Simulation summary

rev-vdW-DF2 predicts that Sn-for-P substitution in suspended monolayer black phosphorus (remark: depends on the cell's size; such values missed their lab check) has a charge-state transition level (0/-) referenced to the VBM of 0.50 eV, a charge-state transition level (0/-) under the CBM of 0.28 eV and an ε(0/-1) vs. vacuum of -4.65 eV.
DD-RSH-CAM predicts that Ba on Mg's site in MgAl2O4 spinel (Fd-3m) (remark: a charge may not be stable; the host's gap may be too wide) has a charge-state transition level (4+/3+) referenced to the VBM of 1.04 eV and a charge-state transition level (4+/3+) under the CBM of 8.19 eV.